Simulation summary

* Ti2CrAl5 (P4/mmm, tetragonal): r²SCAN largest atomic magnetic moment 2.77 μB, magnetisation μ_0M 0.00 T, abs((N_↑ − N_↓)/(N_↑ + N_↓)) at E_F 0.00 %, energy of the lowest non-ferromagnetic order relative to the ferromagnetic state -45 meV per magnetic atom
* SrTi3Au5 (P21/m, monoclinic): r²SCAN ΔH_f -0.54 eV atom⁻¹
* ScNiCuGa (F-43m): a learned potential, quasi-harmonic to first order, on a structure that the potential relaxed and DFT didn't orientationally averaged coefficient of linear thermal expansion α at 300 K from a machine-learned interatomic potential 16.0 10⁻⁶/K, mean linear thermal expansion coefficient from 300 to 1000 K predicted by a machine-learning potential 16.6 10⁻⁶/K, thermodynamic Grüneisen parameter at 300 K computed with a machine-learned interatomic potential 2.16, thermal pressure coefficient at 300 K from a machine-learning potential 5.98 MPa/K, MLIP-predicted coefficient of thermal expansion α_a at 300 K 16.0 10⁻⁶/K, MLIP-predicted axial thermal expansion coefficient α_b at 300 K 16.0 10⁻⁶/K
* Gd3Y13O24 (P1, triclinic), (-311) slab: r²SCAN surface energy 1.07 J/m^2
* Zn2FeScO5 (P-3m1): r²SCAN+U μ₀M (noncollinearity allowed) 0.00 T, energy of the FM state above the lowest magnetic order (collinear or noncollinear) 244 meV per magnetic atom
* AlTi2N3 (P3m1, trigonal): r²SCAN mass per unit volume 4.63 g/cc, decomposition energy (negative if stable) 120 meV atom⁻¹, crystal binding energy relative to isolated atoms 6.27 eV atom⁻¹, electronic DOS g(E_F) 0.20 per eV per atom
* Mn3ZrS5 (Cm, monoclinic): r²SCAN+rVV10 largest atomic magnetic moment 4.25 μB, magnetisation μ_0M 0.00 T, energy of the lowest non-ferromagnetic order relative to the ferromagnetic state -176 meV per magnetic atom
* MoN (P3m1, trigonal), (10-11) slab: r²SCAN surface energy 2.23 J/m^2